According to ωB97M-V//ωB97X-D3(BJ), the gas-phase abstraction reaction of H atoms with SiCl4 to give SiCl3 and HCl has a ΔH_rxn at 298 K of 33.0 kJ mol⁻¹, a molar Gibbs energy change on reaction at 100 °C and a pressure of 1 bar of 10.3 kJ mol⁻¹, a molar Gibbs energy change on reaction at 200 °C and a pressure of 1 bar of 4.5 kJ mol⁻¹, a molar Gibbs energy change on reaction at 300 °C and a pressure of 1 bar of -1.0 kJ mol⁻¹ and a molar Gibbs energy change on reaction at 400 °C and a pressure of 1 bar of -6.2 kJ mol⁻¹.
According to ωB97M-V//ωB97X-D3(BJ), gaseous ZnH(vinyl) (name: hydrido(vinyl)zinc) (remark: not checked against measurements; more diffuse functions might bind the anion more; the ion is at best metastable) has an AEA of -0.40 eV and a vertical detachment energy of the anion of 0.16 eV.